First-principles data

amorphous In-Ga-Zn-O (In:Ga:Zn = 2:3:1), O atom (bonded to 2 In and 2 Ga; to 1 In and 2 Ga without the defect; 3.95 Å from the defect) at an O vacancy (charge 0; the missing O was bonded to 2 In, 1 Ga and 1 Zn; nearest metals Zn at 1.4 Å, In at 1.8 Å, In at 2.3 Å, Ga at 2.7 Å and Ga at 3.8 Å) by HSE06 on r2SCAN geometries (remark: such values missed their lab check; a learned potential made the glass) → oxygen-17 quadrupolar coupling C_Q 3.44 MHz
In-Ga-O in the amorphous phase (In:Ga at. ratio 2:1), O atom (bonded to 3 In; 3.59 Å from the defect) at interstitial H (charge -1; as a hydroxyl; nearest metals In at 2.4 Å, In at 2.5 Å, In at 2.5 Å, In at 2.6 Å and Ga at 3.0 Å) by r²SCAN (remark: such values missed their lab check; a learned potential made the glass; metals trap two of the electrons, and in HSE06 such forms are almost never as stable as charge +1; includes a lasting rearrangement of the glass; the sign means little, as η is near 1) → oxygen-17 quadrupolar coupling C_Q 2.43 MHz, asymmetry η$_{Q}$ of the quadrupole coupling tensor 0.97
Ga-Zn-O in the amorphous phase (Ga:Zn at. ratio 2:1), O atom (bonded to 1 Ga and 2 Zn; 2.72 Å from the defect) at an O vacancy holding one H (charge +1; as H on metal; the missing O was bonded to 2 Ga and 1 Zn; nearest metals Ga at 1.8 Å, Zn at 2.1 Å, Ga at 2.7 Å, Ga at 3.6 Å and Ga at 3.6 Å) by LAK on r2SCAN geometries (remark: such values missed their lab check; a learned potential made the glass) → oxygen-17 quadrupolar coupling C_Q 5.15 MHz
amorphous In-Ga-Zn oxide (In:Ga:Zn = 5:1:6), O atom (bonded to 1 In and 3 Zn; 2.94 Å from the defect) at an O vacancy holding one H (charge +1; as H on metal; the missing O was bonded to 2 In and 2 Zn; nearest metals In at 1.8 Å, In at 2.1 Å, Zn at 2.4 Å, Zn at 2.7 Å and Zn at 2.9 Å) by HSE06 on r2SCAN geometries (remark: such values missed their lab check; a learned potential made the glass; includes a lasting rearrangement of the glass) → oxygen-17 quadrupolar coupling C_Q -1.99 MHz
Ga-Zn-O in the amorphous phase (Ga:Zn at. ratio 1:1), O atom (bonded to 1 Ga and 2 Zn; 3.45 Å from the defect) at interstitial H (charge -1; as H on metal; nearest metals Zn at 1.6 Å, Zn at 1.8 Å, Ga at 2.9 Å, Zn at 3.2 Å and Zn at 3.3 Å) by LAK on r2SCAN geometries (remark: such values missed their lab check; a learned potential made the glass; usually not the lowest form at this charge) → oxygen-17 quadrupolar coupling C_Q 3.83 MHz
amorphous In-Ga-Zn-O (In:Ga:Zn = 1:2:1), O atom (bonded to 3 In and 1 Ga at 1.97 to 2.24 Å), defect-free, quenched sample 8 by r²SCAN (remark: such values missed their lab check; a learned potential made the glass) → oxygen-17 quadrupolar coupling C_Q 2.10 MHz, asymmetry η$_{Q}$ of the quadrupole coupling tensor 0.39
amorphous In-Ga oxide (In:Ga = 1:5), O atom (bonded to 4 Ga at 1.89 to 2.27 Å), defect-free, quenched sample 5 by r²SCAN (remark: such values missed their lab check; a learned potential made the glass; the sign means little, as η is near 1) → oxygen-17 quadrupolar coupling C_Q 3.49 MHz, asymmetry η$_{Q}$ of the quadrupole coupling tensor 0.98
amorphous In-Ga-Zn oxide (In:Ga:Zn = 4:1:1), O atom (bonded to 3 In; 2.47 Å from the defect) at an O vacancy (charge +2; the missing O was bonded to 3 In and 1 Ga; nearest metals Ga at 2.3 Å, In at 2.6 Å, In at 2.6 Å, In at 2.6 Å and Zn at 2.7 Å) by HSE06 on r2SCAN geometries (remark: such values missed their lab check; a learned potential made the glass) → oxygen-17 quadrupolar coupling C_Q 5.25 MHz
In-Zn-O in the amorphous phase (In:Zn at. ratio 1:2), O atom (bonded to 2 In and 2 Zn; 2.88 Å from the defect) at an O vacancy with one H 3.9 Å away (charge -1; as H on metal; the missing O was bonded to 1 In and 3 Zn; the metals nearest to the vacant site are In at 1.7 Å, Zn at 1.8 Å, In at 2.4 Å, In at 2.5 Å and Zn at 3.2 Å) by HSE06 on r2SCAN geometries (remark: such values missed their lab check; a learned potential made the glass; it may ionize in a larger cell; metals trap two of the electrons, and in HSE06 such forms are almost never as stable as charge +1; includes a lasting rearrangement of the glass; the sign means little, as η is near 1) → oxygen-17 quadrupolar coupling C_Q 1.50 MHz
Ga-Zn-O in the amorphous phase (Ga:Zn at. ratio 5:1), O atom (bonded to 3 Ga; 2.92 Å from the defect) at interstitial H (charge -1; as a hydroxyl; nearest metals Ga at 2.5 Å, Ga at 2.5 Å, Ga at 2.5 Å, Zn at 2.6 Å and Ga at 3.2 Å) by HSE06 on r2SCAN geometries (remark: such values missed their lab check; a learned potential made the glass; metals trap two of the electrons) → oxygen-17 quadrupolar coupling C_Q 5.28 MHz
amorphous In-Zn oxide (In:Zn = 1:5), O atom (bonded to 3 In and 1 Zn; 3.60 Å from the defect) at an O vacancy holding one H (charge -1; as H on metal; the missing O was bonded to 1 In and 3 Zn; nearest metals Zn at 1.6 Å, Zn at 1.9 Å, In at 2.1 Å, Zn at 2.5 Å and Zn at 3.1 Å) by HSE06 on r2SCAN geometries (remark: such values missed their lab check; a learned potential made the glass; it may ionize in a larger cell; metals trap two of the electrons, and in HSE06 such forms are almost never as stable as charge +1) → oxygen-17 quadrupolar coupling C_Q 3.05 MHz
amorphous In-Ga-Zn-O (In:Ga:Zn = 1:3:2), O atom (bonded to 1 In, 1 Ga and 1 Zn; 3.60 Å from the defect) at an O vacancy holding two H (charge 0; as two H on metals; the missing O was bonded to 1 Ga and 3 Zn; nearest metals Zn at 1.7 Å, Zn at 2.0 Å, Ga at 2.3 Å, Zn at 2.9 Å and Ga at 3.2 Å) by r²SCAN (remark: such values missed their lab check; a learned potential made the glass) → oxygen-17 quadrupolar coupling C_Q 5.54 MHz, asymmetry η$_{Q}$ of the quadrupole coupling tensor 0.24